First-principles data

Si-O bond of Si(OH)2-O in the Si(OH)2O(SiH2O)3 ring broken by aqueous H3PO4 plus H3O⁺, as a cluster model of SiO2, extra explicit H2O: 3, etchant: 1 mol/L, preassociated, mechanism: associative by PBE0-D3(BJ)/SMD//B3LYP-D4 (remark: this method missed its lab check) -> relative Gibbs energy of the pre-reactive complex (25 °C, separated reactants as zero) 25.0 kJ/mol, G_rel of the Si–O bond-forming, H-transfer transition state TS1 (25 °C, zero at separated reactants) 68.8 kJ/mol, relative free energy ΔG of the adduct IM1 at 25 °C (separated reactants taken as zero) 52.7 kJ/mol, free energy of intermediate 2 (an adduct) with respect to the isolated reactants at 25 °C 60.0 kJ/mol, Gibbs free energy of the third transition state (Si–O cleavage with 2 H transfers) relative to the separated reactants at 25 °C 68.7 kJ/mol, ΔG of the product complex vs. separated reactants (25 °C) 30.5 kJ/mol
γ-InSe (R3m) doped with Cd on 6.25% of the In sites (1.1×10²¹ cm⁻³), bulk vdW solid, neutral dopant array, site coordinated by 3 Se plus 1 In in the lower half of the layer (z), undoped-host lattice parameters from r2SCAN+rVV10, site point group 3m, SOC off by LAK on r2SCAN+rVV10 geometries (remark: the same calculation in HSE06 missed its lab check; another form is close in energy, and other methods may prefer it) -> computed shift in bandgap energy from the undoped to the doped crystal (host-like band edges) -0.066 eV